Calculated properties

MgB2S4 in I4/m | r2SCAN+D3(BJ)-ATM | volume 17.1 Å³ per atom
AlPt2ScCa in I-4m2, neutral antisite Ca on the Sc sublattice, 45-atom supercell, referenced to the pure elements | DFT-PBEsol | formation energy 1.29 eV
Ga2TeSe in C2/m, sheet, 3-layer-thick film | PBEsol+D3(BJ) | mean electron effective mass 0.17 electron masses
SnZr2MoS8 in C2/m, neutral Zr interstitial, 24-atom cell, from the pure elements | DFT-PBEsol | formation energy -3.60 eV
NiVGe in Pnma, (110) face, 9.3 Å slab | r2SCAN+rVV10 | density of states within about 0.2 eV of the Fermi level 0.883 states/eV per atom
GaAg6Au5 in C2/m, neutral Au vacancy (next to 6 Ag and 6 Au), 36-atom supercell, referenced to the pure elements | PET-MAD-S 1.6 (machine-learned potential) | formation energy 0.83 eV
HfNa2I6 in R-3 | DFT (r2SCAN) (remark: doubtful: it includes the strain energy of another functional's geometry) | formation energy -1.41 eV per atom
In3AgPdIrY3 in P3, Sn-on-In substitution, 1-in-9 replacement | DFT (r2SCAN) | substitution energy -0.17 eV
Al4CuPdY2 in Amm2, (010) face, 6.4 Å slab | DFT (r2SCAN) | work function 4.03 eV
Ir6ZrHfGe8 in Cm | DFT-PBEsol | density of states within about 0.4 eV of the Fermi level 0.466 states/eV per atom | energy of mixing from ZrIr3Ge4 and HfIr3Ge4 in the Pm structure 0.028 meV/atom
Al5Cu2Ag in Cm, neutral Cu vacancy (next to 2 Ag, 5 Al and 5 Cu), cell size N_atoms = 24 | DFT (r2SCAN) | density of states within about 0.4 eV of the Fermi level 0.287 states/eV per atom
Zn2Au5Pt in R-3m, far configuration | hybrid DFT (HSE06) | density of states within about 0.4 eV of the Fermi level 0.287 states/eV per atom
Au2PdHf in Pmmn | BLYP (remark: doubtful: it includes the strain energy of another functional's geometry) | formation energy -0.56 eV per atom
Al4Ga3N7 in R-3m, Zn-on-Al substitution (site 2 of 2), doped with 6.25% zinc | MS-PBEl | calculated widest gap near the Fermi level 2.461 eV | calculated gap between filled and empty levels 0.000 eV
Al3RhCa2 in R-3m, neutral antisite Ca on the Al sublattice, 24-atom supercell, referenced to the pure elements | mBEEF (remark: doubtful: it includes the strain energy of another functional's geometry) | formation energy 2.19 eV
dinickel boride in Fm-3m, neutral B vacancy, cell size N_atoms = 24 | DFT (r2SCAN) | density of states within about 0.4 eV of the Fermi level 0.537 states/eV per atom
AlGa4La5 in P4/mmm, neutral Ga vacancy (site 1 of 2), cell size N_atoms = 40 | vdW-DF3-opt1 | density of states within about 0.4 eV of the Fermi level 0.777 states/eV per atom
V2AgO6 in P-1, (100) surface, 3.5 Å film | HISS (remark: doubtful) | largest spin moment on one atom 0.597 μB
Cr4AuGaC2 in P-6m2, neutral Cr vacancy (site 2 of 2), 32-atom cell | DFT (r2SCAN) (remark: doubtful: the cells may be in different spin or electronic states, so their differences needn't come from the stated change) | density of states within about 0.4 eV of the Fermi level 0.685 states/eV per atom
erbium oxyselenide in P-3m1 | hybrid DFT (HSE06) (remark: doubtful: the run may have ended in a false, metastable or unconverged electronic or spin state) | calculated band gap 0.00 eV
AuPd8Fe2, (001) film, thickness t ≈ 12 Å (ordered-cell indices) | DFT-PBEsol | work function 4.63 eV
orthorhombic barium silicide in Pnma, Fe-on-Si substitution (site 1 of 3), 1-in-32 replacement | r2SCANh | calculated widest gap near the Fermi level 0.888 eV | calculated gap between filled and empty levels 0.888 eV | net spin moment of the cell 4 μB | largest spin moment on one atom 3.195 μB [experimental value: undoped BaSi2 (Pnma): band gap 1.3 eV]
LuYO4 in Cm, (010) surface, 5.4 Å film | HSEsol+SOC | calculated smallest direct gap 3.505 eV
MoW4Ta in P21/m, neutral antisite W on the Mo sublattice, 24-atom supercell, referenced to the pure elements | DFT-PBEsol | formation energy 0.09 eV